DFT results

Q: What does ωB97X-D3(BJ) give for the gas-phase reaction MoOF4 + SiF(OSiH3)3 → Mo(OSi(OSiH3)3)F5 (second reactant: a molecular model of a fluoride; surface modeled: silica)?
A: The reaction entropy at 298 K and 1 bar is -168.4 J/(mol K) and the zero-point contribution to the reaction enthalpy is 3.8 kJ/mol.

Task: estimate the ωB97M-V//ωB97X-D3(BJ) result for the gas-phase dissociative electron attachment e⁻ + GaMe2(OPh) → GaMe(OPh) + CH3⁻ (remark: not checked against measurements).
Answer: thermochemical threshold energy at 0 K 3.19 eV